{"formula": "Ag₇Au₂Cu", "sg": "Pm", "xc": "r2SCAN+SOC", "remark": "doubtful: it includes the strain energy of another functional's geometry", "E_mix (ref. Ag₉Cu and Au₉Cu, both P2/m) [meV atom⁻¹]": -35.95}